Task: estimate the the Boltzmann equation for a metal (r2SCAN, scaled by Ziman's formula, with PBEsol's spin-orbit correction) result for Ta5W4B2 (Cmmm, orthorhombic).
Answer: phonon-limited resistivity at 77 K from the Ziman formula (r2SCAN, including any spin-orbit correction) 1.17 μΩ-cm

Q: What does the Boltzmann equation for a metal (r2SCAN, scaled by Ziman's formula, with PBEsol's spin-orbit correction) give for Lu3HfN4 (Pm-3m) (spin-orbit: if heavy)?
A: The phonon-limited resistivity at 77 K from the Ziman formula (r2SCAN, including any spin-orbit correction) is 1.85 μΩ-cm.

Q: What does the Boltzmann equation for a metal (r2SCAN, scaled by Ziman's formula, with PBEsol's spin-orbit correction) give for Lu3As2Se (I4/mmm, tetragonal) (spin-orbit: if heavy)?
A: The phonon-limited resistivity at 77 K from the Ziman formula (r2SCAN, including any spin-orbit correction) is 3.04 μΩ-cm.

Task: estimate the the Boltzmann equation for a metal (r2SCAN, scaled by Ziman's formula, with PBEsol's spin-orbit correction) result for Ba8Rh2Pt (C2/m, monoclinic).
Answer: phonon-limited resistivity at 77 K from the Ziman formula (r2SCAN, including any spin-orbit correction) 18.29 μΩ-cm

Task: estimate the the Boltzmann equation for a metal (r2SCAN, scaled by Ziman's formula, with PBEsol's spin-orbit correction) result for HfTa4WGa4 (P4/m) (spin-orbit: if heavy).
Answer: phonon-limited resistivity at 77 K from the Ziman formula (r2SCAN, including any spin-orbit correction) 3.90 μΩ-cm

Q: What does the Boltzmann equation for a metal (r2SCAN, scaled by Ziman's formula, with PBEsol's spin-orbit correction) give for TaIr2 (I41/amd) (spin-orbit: if heavy)?
A: The phonon-limited resistivity at 77 K from the Ziman formula (r2SCAN, including any spin-orbit correction) is 6.13 μΩ-cm.

Q: What does the Boltzmann equation for a metal (r2SCAN, scaled by Ziman's formula, with PBEsol's spin-orbit correction) give for Hf4N5 (I4/m, tetragonal) (spin-orbit: if heavy)?
A: The phonon-limited resistivity at 77 K from the Ziman formula (r2SCAN, including any spin-orbit correction) is 8.86 μΩ-cm.

Q: What does the Boltzmann equation for a metal (r2SCAN, scaled by Ziman's formula, with PBEsol's spin-orbit correction) give for Ac4Mg3Cd5Al8 (P-4m2, tetragonal) (spin-orbit: if heavy)?
A: The phonon-limited resistivity at 77 K from the Ziman formula (r2SCAN, including any spin-orbit correction) is 2.83 μΩ-cm.

Q: What does the Boltzmann equation for a metal (r2SCAN, scaled by Ziman's formula, with PBEsol's spin-orbit correction) give for KY4Bi2Te3 (R-3m, rhombohedral) (spin-orbit: if heavy)?
A: The phonon-limited resistivity at 77 K from the Ziman formula (r2SCAN, including any spin-orbit correction) is 15.26 μΩ-cm.

Q: What does the Boltzmann equation for a metal (r2SCAN, scaled by Ziman's formula, with PBEsol's spin-orbit correction) give for Ge2Te3 (P-3m1, trigonal) (spin-orbit: if heavy)?
A: The phonon-limited resistivity at 77 K from the Ziman formula (r2SCAN, including any spin-orbit correction) is 11.04 μΩ-cm.

Task: estimate the the Boltzmann equation for a metal (r2SCAN, scaled by Ziman's formula, with PBEsol's spin-orbit correction) result for Pt5Zn4Ga (Pmmm, orthorhombic) (spin-orbit: if heavy).
Answer: phonon-limited resistivity at 77 K from the Ziman formula (r2SCAN, including any spin-orbit correction) 1.11 μΩ-cm

Task: estimate the the Boltzmann equation for a metal (r2SCAN, scaled by Ziman's formula, with PBEsol's spin-orbit correction) result for Sc4As3Te (R-3m) (spin-orbit: if heavy).
Answer: phonon-limited resistivity at 77 K from the Ziman formula (r2SCAN, including any spin-orbit correction) 3.30 μΩ-cm

Q: What does the Boltzmann equation for a metal (r2SCAN, scaled by Ziman's formula, with PBEsol's spin-orbit correction) give for Ir3Zn2Al (P-3m1, trigonal) (spin-orbit: if heavy)?
A: The phonon-limited resistivity at 77 K from the Ziman formula (r2SCAN, including any spin-orbit correction) is 1.10 μΩ-cm.

Q: What does the Boltzmann equation for a metal (r2SCAN, scaled by Ziman's formula, with PBEsol's spin-orbit correction) give for Zr5Sn3O (P63/mcm) (spin-orbit: if heavy)?
A: The phonon-limited resistivity at 77 K from the Ziman formula (r2SCAN, including any spin-orbit correction) is 11.60 μΩ-cm.

Task: estimate the the Boltzmann equation for a metal (r2SCAN, scaled by Ziman's formula, with PBEsol's spin-orbit correction) result for WP (P63/mmc, hexagonal).
Answer: phonon-limited resistivity at 77 K from the Ziman formula (r2SCAN, including any spin-orbit correction) 3.91 μΩ-cm

Q: What does the Boltzmann equation for a metal (r2SCAN, scaled by Ziman's formula, with PBEsol's spin-orbit correction) give for MgZrSb (I4/mmm, tetragonal)?
A: The phonon-limited resistivity at 77 K from the Ziman formula (r2SCAN, including any spin-orbit correction) is 3.00 μΩ-cm.

Q: What does the Boltzmann equation for a metal (r2SCAN, scaled by Ziman's formula, with PBEsol's spin-orbit correction) give for Hf4InGaC2 (P-6m2, hexagonal) (spin-orbit: if heavy)?
A: The phonon-limited resistivity at 77 K from the Ziman formula (r2SCAN, including any spin-orbit correction) is 2.71 μΩ-cm.

Q: What does the Boltzmann equation for a metal (r2SCAN, scaled by Ziman's formula, with PBEsol's spin-orbit correction) give for Mg4Ta3Au5 (P4/mmm, tetragonal) (spin-orbit: if heavy)?
A: The phonon-limited resistivity at 77 K from the Ziman formula (r2SCAN, including any spin-orbit correction) is 4.88 μΩ-cm.

Task: estimate the the Boltzmann equation for a metal (r2SCAN, scaled by Ziman's formula, with PBEsol's spin-orbit correction) result for NiTe (R3m, rhombohedral) (spin-orbit: if heavy).
Answer: phonon-limited resistivity at 77 K from the Ziman formula (r2SCAN, including any spin-orbit correction) 4.39 μΩ-cm

Task: estimate the the Boltzmann equation for a metal (r2SCAN, scaled by Ziman's formula, with PBEsol's spin-orbit correction) result for LiCu2Sn (Pmmn, orthorhombic).
Answer: phonon-limited resistivity at 77 K from the Ziman formula (r2SCAN, including any spin-orbit correction) 2.08 μΩ-cm

Task: estimate the the Boltzmann equation for a metal (r2SCAN, scaled by Ziman's formula, with PBEsol's spin-orbit correction) result for Zr4Mo3Re3Tc2 (P-6m2, hexagonal) (spin-orbit: if heavy).
Answer: phonon-limited resistivity at 77 K from the Ziman formula (r2SCAN, including any spin-orbit correction) 16.68 μΩ-cm

Task: estimate the the Boltzmann equation for a metal (r2SCAN, scaled by Ziman's formula, with PBEsol's spin-orbit correction) result for Na4Au2O (P4/nmm, tetragonal) (spin-orbit: if heavy).
Answer: phonon-limited resistivity at 77 K from the Ziman formula (r2SCAN, including any spin-orbit correction) 2.27 μΩ-cm

Task: estimate the the Boltzmann equation for a metal (r2SCAN, scaled by Ziman's formula, with PBEsol's spin-orbit correction) result for L12 PtCu3 (spin-orbit: if heavy).
Answer: phonon-limited resistivity at 77 K from the Ziman formula (r2SCAN, including any spin-orbit correction) 0.68 μΩ-cm

Q: What does the Boltzmann equation for a metal (r2SCAN, scaled by Ziman's formula, with PBEsol's spin-orbit correction) give for Sc3BiSb2 (Cmcm)?
A: The phonon-limited resistivity at 77 K from the Ziman formula (r2SCAN, including any spin-orbit correction) is 3.96 μΩ-cm.